Computed values

DFT (PBEsol) gives Ba2LiAuO4 (P4/mmm) (remark: doubtful) an orientationally averaged electronic relative permittivity εr,∞ of 4.609 and a n∞ (orientational average) of 2.147.
r2SCAN meta-GGA predicts that Zn4SSe2Te (I-4) has an orientationally averaged electronic relative permittivity εr,∞ of 6.580 and a n∞ (orientational average) of 2.565.
DFT (PBEsol) gives BaSr3O8 (Immm) an orientationally averaged electronic relative permittivity εr,∞ of 3.457 and a n∞ (orientational average) of 1.859.
r2SCAN meta-GGA gives magnesium fluorotitanate (C2/m) an orientationally averaged electronic relative permittivity εr,∞ of 2.190 and a n∞ (orientational average) of 1.480.
DFT (PBEsol) gives ZrTi2Ni3Si3 (P3m1) (remark: doubtful) an orientationally averaged electronic relative permittivity εr,∞ of 21.07 and a n∞ (orientational average) of 4.590.
DFT (PBEsol) gives β-NaFeO2-type magnesium tin nitride (remark: doubtful) an orientationally averaged electronic relative permittivity εr,∞ of 6.192 and a n∞ (orientational average) of 2.488.
DFT (PBEsol) gives B3AsPSb (Cm) (remark: doubtful) an orientationally averaged electronic relative permittivity εr,∞ of 10.55 and a n∞ (orientational average) of 3.248.
DFT (PBEsol) gives RbAlTe2 (C2/c) an orientationally averaged electronic relative permittivity εr,∞ of 5.227 and a n∞ (orientational average) of 2.286.